[CCSD(T)//ωB97X-D3(BJ)] gas-phase dissociative ionization e⁻ + Ga(allyl)Me2 → GaMe2 + allyl⁺ + 2 e⁻ (remark: not checked against measurements): E_th (thermochemical, 0 K) = 10.74 eV
[ωB97M-V//ωB97X-D3(BJ)] the gas-phase ion-pair formation e⁻ + AlFI → AlI⁺ + F⁻ + e⁻ (remark: not checked against measurements): E_th (thermochemical, 0 K) = 9.97 eV
[ωB97M-V//ωB97X-D3(BJ)] the gas-phase dissociative electron attachment e⁻ + MoO2Cl(NH2) → MoO2(NH2)⁻ + Cl (remark: not checked against measurements): E_th (thermochemical, 0 K) = 2.49 eV
[r²SCAN-D4//ωB97X-D3(BJ)] gas-phase dissociative ionization e⁻ + Ta(NtBu)(NEtMe)3 → Ta(NEtMe)3 + NtBu⁺ (rearranged) + 2 e⁻ (remark: not checked against measurements): E_th (thermochemical, 0 K) = 12.06 eV
[B2GP-PLYP-D3(BJ)//ωB97X-D3(BJ)] the gas-phase dissociative electron attachment e⁻ + YCl2I → YClI + Cl⁻ (remark: not checked against measurements): E_th (thermochemical, 0 K) = 1.71 eV
[ωB97M-V//ωB97X-D3(BJ)] gas-phase ion-pair formation e⁻ + ZnH(OSiMe3) → ZnH⁺ + OSiMe3⁻ + e⁻ (remark: not checked against measurements): E_th (thermochemical, 0 K) = 9.50 eV
[B2GP-PLYP-D3(BJ)//ωB97X-D3(BJ)] gas-phase dissociative ionization e⁻ + SbH2(NEtMe) → SbH2⁺ + NEtMe + 2 e⁻ (remark: not checked against measurements): E_th (thermochemical, 0 K) = 10.64 eV
[ωB97M-V//ωB97X-D3(BJ)] the gas-phase dissociative ionization e⁻ + Ni(CO)2(thf) → Ni(CO)(thf)⁺ + CO + 2 e⁻, thf: tetrahydrofuran (remark: not checked against measurements; far from the other functionals; the double hybrid and the other functionals disagree): E_th (thermochemical, 0 K) = 7.01 eV
[PBE0-D3(BJ)//ωB97X-D3(BJ)] the gas-phase dissociative electron attachment e⁻ + SiCl2(C2H4) → SiCl2⁻ + C2H4 (remark: not checked against measurements): E_th (thermochemical, 0 K) = -0.14 eV
[r²SCAN-D4//ωB97X-D3(BJ)] Br-atom loss on electron ionization of gaseous SiHFBrI (products: SiHFI⁺ + Br + 2 e⁻) (remark: not checked against measurements): E_th (thermochemical, 0 K) = 11.78 eV
[ωB97M-V//ωB97X-D3(BJ)] electron-induced ion-pair dissociation of gaseous BH2(OH2) into H2O⁺ and BH2⁻ (remark: not checked against measurements; a ground state's spin is unsure; the neutral has a lower form): E_th (thermochemical, 0 K) = 12.78 eV
[B2GP-PLYP-D3(BJ)//ωB97X-D3(BJ)] HfCl2⁻ + O dissociation channel of electron attachment to an isolated HfOCl2 molecule (remark: not checked against measurements): E_th (thermochemical, 0 K) = 6.00 eV